DFT results

CrBePbF₆ (P1)
functional: r2SCAN+U
me*: 2.60 m0

NpNaCl₆ (C2/m)
functional: r2SCAN+rVV10
me*: 8.30 m0

TlCoGaO4 (Imma)
functional: r2SCAN+U
me*: 0.21 m0

sodium germanide (P2₁/c)
functional: r²SCAN
me*: 0.31 m0

Li₂CsSeBr (I4mm)
functional: r2SCAN+rVV10
me*: 0.46 m0

K₃FrH₄ (I4/mmm)
functional: r2SCAN+rVV10
me*: 0.53 m0

rutile titanium dioxide (P4₂/mnm)
functional: r²SCAN
me*: 1.00 m0
experiment: TiO2 (anatase, I41/amd): electron mass = 1 m_e (single crystal)

strontium disulfate (P1̄)
functional: r²SCAN
me*: 0.64 m0

Hf₅SrBa₄O₁₅ (R3̄m)
functional: r²SCAN
me*: 0.52 m0

C₆H₆O₂S (P2₁/c)
functional: r2SCAN+rVV10
me*: 4.20 m0

C12H15ClN4O7 (P-1)
functional: r2SCAN+rVV10
me*: 6.70 m0

WIn₆O₁₂ (R3̄)
functional: r²SCAN
me*: 0.28 m0